DFT results

Calculations on Mg4Hf4Sb3As (Amm2) with optB88-vdW (remark: doubtful: it includes the strain energy of another functional's geometry) yield a mixing energy relative to MgHfSb and MgHfAs in the I4/mmm structure of 12.52 meV/atom.
Calculations on Mg4Hf4SbAs3 (Amm2) with r2SCAN+rVV10 (remark: doubtful: it includes the strain energy of another functional's geometry) yield a mixing energy relative to MgHfSb and MgHfAs in the I4/mmm structure of 16.23 meV/atom.
Calculations on Mg2Hf2SbAs (Cmcm) with optB88-vdW (remark: doubtful: it includes the strain energy of another functional's geometry) yield a mixing energy relative to MgHfSb and MgHfAs in the I4/mmm structure of 18.53 meV/atom.